{"compound": "CsNaSe", "space_group": "P4/nmm", "system": "on the lattice of RbNaSe", "method": "GAM", "lowest optical phonon at the zone centre (negative if imaginary) [cm⁻¹]": 52.16, "mean electronic relative permittivity": 4.067, "long-wavelength refractive index (mean over directions)": 2.017, "birefringence (extraordinary less ordinary index)": -0.004}
{"compound": "Ca2Pb3Bi2O2", "space_group": "P-4m2", "method": "PBEsol", "formation energy [eV per atom]": -0.95}
{"compound": "InBi", "space_group": "P4/nmm", "method": "LDA", "remark": "doubtful", "mean Fermi velocity [10⁵ m/s]": 6.641}
{"compound": "ScAl₃N₄", "space_group": "P3m1", "system": "-1% biaxial strain in the (0001) plane", "method": "DD-r²SCANH", "calculated smallest direct gap [eV]": 4.737}
{"compound": "CdZn₂SSe₂", "space_group": "Cm", "method": "r²SCAN+D3(BJ)-ATM", "electron effective mass [electron masses]": 0.13}
{"compound": "AuGaS₂", "space_group": "R3̄m", "method": "PBEsol", "bulk modulus [GPa]": 80}
{"compound": "SrCa4O5", "space_group": "C2/m", "method": "MACE-MPA-0 (machine-learned potential)", "formation energy [eV per atom]": -3.03}
{"compound": "AuLaO₂", "space_group": "R3̄m", "method": "PBEsol", "elastic constant C33 [GPa]": 207.5, "elastic constant C44 [GPa]": 4.91, "Poisson's ratio (Hill average)": 0.412}
{"compound": "Ca₄Sc₆O₁₃", "space_group": "I4̄3m", "method": "rigid-ion Morse (force field)", "lowest optical phonon at the zone centre (negative if imaginary) [cm⁻¹]": 40.03}
{"compound": "RhCu3Al4", "space_group": "P4/mmm", "method": "MACE-MPA-0 (machine-learned potential)", "volume [Å³ per atom]": 13.2}
{"compound": "MnFe2Al", "space_group": "Fm-3m", "method": "r²SCAN", "remark": "not the ground state", "density of states within about 0.2 eV of the Fermi level [states/eV per atom]": 0.909, "mean Fermi velocity [10⁵ m/s]": 2.662, "spin polarisation near the Fermi level [%]": -46.21, "largest spin moment on one atom [μB]": 2.720}
{"compound": "TiWS₂Se₂", "space_group": "Cm", "method": "r²SCAN+SOC", "remark": "doubtful: it includes the strain energy of another functional's geometry", "formation energy [eV per atom]": -0.94}